First-principles data

## Ca1 Sb2 Zn2 (P-3m1, no. 164), (10-11) facet, 10.2 Å slab
r²SCAN results
mean NN distance: 2.739 Å
slab thickness between the outermost nuclei: 7.591 Å
shortest interatomic contact: 2.589 Å

## Mn1 Mo3 V4 (Im-3m, no. 229)
RPA@r2SCAN results
enthalpy of formation: -0.1 eV per atom

## Pd1 Ru3 Si3 Zr2 (Amm2, no. 38), (010) facet, 5.4 Å slab
r2SCAN+D3(BJ) results
workfunction: 3.8 eV

## ordered Cd0.6Hg0.4S (Imm2, no. 44)
GGA-PBEsol results
volume: 25 Å³ per atom

## La6Mn2InGaS14 (P3)
GGA-PBEsol results
remark: not the ground state
magnetization M: 0.4 μ_B/atom

## As2 Ga3 Sb1 (P-4m2, no. 115), neutral gallium on the arsenic site (site 1 of 3), 24-atom supercell, elemental reference states
r²SCAN results
E_form: 1.8 eV

## Ag1 Pd1 Zr1 (P63/mmc, no. 194), (11-20) facet, 7.1 Å slab
r²SCAN results
mean NN distance: 2.714 Å
slab thickness between the outermost nuclei: 4.699 Å
shortest interatomic contact: 2.682 Å

## chalcopyrite copper indium selenide (I-42d, no. 122), substitutional iridium impurity at the indium site, on 1 of 8 sublattice sites
LDA results
remark: doubtful: it includes the strain energy of another functional's geometry
substitutional energy: 3.3 eV

## IrF4 (iridium(IV) fluoride) (Fdd2, no. 43), (100) facet, 14.0 Å slab
HSE results
remark: doubtful: it includes the strain energy of another functional's geometry
surface energy σ: 0.7 J m-2

## Co3 Ni2 Pd1 (P-6m2, no. 187), neutral cobalt on the palladium site, simulation box of 54 atoms
BEEF-vdW results
average DOS within approximately ±0.4 eV of the Fermi level: 1.151 states/eV per atom
spin polarization around the Fermi energy: -73.50 %
net magnetic moment of the simulation cell (spin only): 61.65 μ_B
maximum local spin moment: 1.807 μ_B

## GdVO4 (gadolinium orthovanadate) (I41/a, no. 88), (001) facet, 5.6 Å slab
MACE-MPA-0 (machine-learned potential) results
surface energy σ: 0.7 J m-2

## PtSTe (Cm)
r2SCAN+D3(BJ) results
volume: 23 Å³ per atom

## Hf3VN (Cmcm)
HSE results
enthalpy of formation: -0.6 eV per atom

## ordered Zr0.8Ti0.2In (P4/mmm, no. 123), (110) facet, 6.5 Å slab
GGA-PBEsol results
average DOS within approximately ±0.2 eV of the Fermi level: 1.193 states/eV per atom

## Ag2 La2 Sn3 (P21/m, no. 11), neutral lanthanum vacancy (12-fold site), simulation box of 28 atoms
r²SCAN results
average outward displacement of the defect's nearest neighbors: -0.106 Å
maximum host-atom displacement: 0.260 Å

## Ag7 Ga2 In2 Sn1 (Cmmm, no. 65), substitutional cadmium impurity at the silver site (next to 8 Ag and 4 Sn), on 1 of 14 sublattice sites
HSE results
substitutional energy: 0.1 eV